- MoCo8 in I4/mmm: PBEsol net magnetic moment 1.0 μB/atom
- AsGa3In3N5 in No. 8, O(N) center (site 4 of 5), substituted fraction x = 1/15: r2SCAN (remark: doubtful) substitution energy -2.3 eV